Calculated properties

| Compound | Symmetry | Case | Functional | Result |
|---|---|---|---|---|
| FeGaMnV | P4222 | - | SevenNet-0 (machine-learned potential) | cell volume per atom 11.9 A^3/atom |
| AgAl3Ga3Sr | P4mm | -1.5% biaxial strain in the (100) plane | r²SCAN | electronic DOS in a window of about ±0.2 eV centered on the Fermi energy 0.228 states/eV per atom; energy difference ΔE with respect to the unstrained lattice 3.712 meV per atom; average of the two in-plane principal stresses (tension taken as positive) -2.065 GPa |